[r2SCAN] Ta-doped rutile GeO2 (P42/mnm) with 4.17% of the Ge sites substituted (1.5×10²¹ cm⁻³), periodic array of neutral dopants, at the undoped r2SCAN lattice, no spin-orbit coupling (remark: not checked against measurements; dopant states pin the Fermi level, so the carrier count is an estimate): mean energy of the second-lowest minority-spin Ta d level in the conduction band (above the valence band edge) = 5.29 eV, bottom of the second-lowest minority-spin Ta d level in the conduction band (above the valence band edge) = 5.17 eV, top of the second-lowest minority-spin Ta d level in the conduction band (above the valence band edge) = 5.41 eV, filling of the second-lowest minority-spin Ta d level in the conduction band = 0.0 %, share on Ta of the second-lowest minority-spin Ta d level in the conduction band = 66 %